| Formula | Space group | System | Method | Result | measured |
|---|---|---|---|---|---|
| carborundum | Cm | - | PBE+D4 | heat of formation 0.6 eV/atom | SiC (cubic, beta, F-43m): formation enthalpy -65.3 kJ/mol (298.15 K) |
| GeBiSbS4 | I-4m2 | - | LDA | heat of formation -0.3 eV/atom | - |
| CuSnSb2 | R3m | - | LDA | heat of formation 0.1 eV/atom | - |
| InGa3O6 | Cm | -2% uniaxial deformation along [100] | PBE | a-axis lattice constant 12.55 angstrom; lattice constant b 3.196 angstrom; lattice constant c 6.046 angstrom; theoretical density 5.901 g/cc; mean distance to the closest neighbouring atom 1.908 angstrom; minimum first-shell distance around O 1.844 angstrom | - |